* ZrSe<sub>2</sub> [R-3m]: r2SCAN+D3(BJ) volume 26 Å³/atom